First-principles data

[HSE06] InI (space group Cmcm): calculated VBM–CBM gap = 1.41 eV
[r2SCAN] Al2SiSe (space group I-42d): calculated VBM–CBM gap = 1.46 eV
[r2SCANh] AlTa2O6 (space group P42/mnm): calculated VBM–CBM gap = 1.43 eV
[r2SCAN+rVV10] wurtzite LaN: calculated VBM–CBM gap = 1.40 eV
[HSE06] pre-perovskite PbTiO3 (space group I4/m): calculated VBM–CBM gap = 3.45 eV
[HSE06] BaLu2O4 (space group Pnma): calculated VBM–CBM gap = 4.69 eV
[r2SCANh] Cu2SiSe3 (space group Cc): calculated VBM–CBM gap = 1.38 eV
[r2SCAN] NdPtGa3 (space group I-4m2) (remark: 4f levels left out): calculated VBM–CBM gap = 0.00 eV
[HSE06] B1 LiCl: calculated VBM–CBM gap = 7.78 eV [expt.: band gap = 9.4 eV (rock salt, mostly low-temperature values)]
[HSE06] BaAgBiSe3 (space group P2_1/m): calculated VBM–CBM gap = 1.51 eV
[HSE06] MgZnS2 (space group P-4m2): calculated VBM–CBM gap = 3.85 eV
[HSEsol] Nd3Cu3Sb4 (space group I-43d) (remark: 4f levels left out): calculated VBM–CBM gap = 0.43 eV
[r2SCAN] B2 MnHg: calculated VBM–CBM gap = 0.00 eV [expt.: band gap = 0 eV (metallic, no gap)]
[DD-RSH-CAM] Sc2Ti2O7 (space group Fd-3m): calculated VBM–CBM gap = 4.81 eV
[DD-RSH-CAM with spin-orbit coupling] YAlSe3 (space group R3m): calculated VBM–CBM gap = 2.10 eV
[HSE06] Al11O15N (space group P1): calculated VBM–CBM gap = 5.99 eV